## non-crystalline SiO2 with 4.1 surface OH groups per square nanometer, reaction C4H7O2* + H* → C3H8 + CO2* at a full inhibitor layer of butanoic acid (bound by nPrCOOH + OH* → C4H7O2* + H2O; 3.4 per nm²), 1.45 nm² cell
transition-state theory on HSE06-D3(BJ)//r2SCAN+rVV10 results
remark: r2SCAN+rVV10 missed its lab check on layers' densities and losses; a higher saddle may lie on the way; one patch of a glass that a learned potential made; the loss may only thin the layer; the slab has a lower form; with estimated vibrations
log10 of the site-normalised net rate (s⁻¹) at 150 °C, parallel reactions not considered: -31.9
log10 of the site-normalised net rate (s⁻¹) at 250 °C, parallel reactions not considered: -23.2
log10 of the site-normalised net rate (s⁻¹) at 350 °C, parallel reactions not considered: -17.3
log10 of the site-normalised net rate (s⁻¹) at 450 °C, parallel reactions not considered: -13.0